Computed values

Mo2SbS2 (P21/m, no. 11), biaxial ε_∥ = -1%, (001) plane by r2SCAN => calculated band gap E_g 0.00 eV
PbSnPBi (R3m, no. 160) by revPBE => ΔH_f 0.22 eV per atom
ordered LiCl0.8Br0.2 (Immm, no. 71), biaxial ε_∥ = -1.2%, (010) plane by CHGNet 0.3.0+D3(BJ) (machine-learned potential) => mean atomic volume 16.5 Å³/atom
CdCl2, sheet by PBE => E_vac − E_VBM 8.15 eV